Computed values

[r²SCAN+rVV10 on rescaled rev-vdW-DF2 geometries] O in place of one Ti atom in the top plane of the Si/Ti-terminated C54-TiSi2(131) surface, a < b < c setting, O relaxes off-site (remark: the same calculation in rev-vdW-DF2 missed its lab check on pure metals; metastable, as the impurity lies lower away from the site): O_Ti defect formation energy with chemical potentials from gas-phase H2O minus H2 for O and the elemental solid for Ti = 0.60 eV, segregation energy relative to the equivalent site 4.6 Å below the surface (negative if this site is favored) = -2.93 eV
[BEEF-vdW on rescaled rev-vdW-DF2 geometries] single substitutional O impurity in the surface plane of W(100), oxygen relaxes away from the ideal site (remark: the same calculation in rev-vdW-DF2 missed its lab check on pure metals; metastable, as the impurity lies lower away from the site): O_W defect formation energy with chemical potentials from gas-phase H2O minus H2 for O and the elemental solid for W = -0.69 eV, segregation energy relative to the equivalent site 4.6 Å below the surface (negative if this site is favored) = -4.37 eV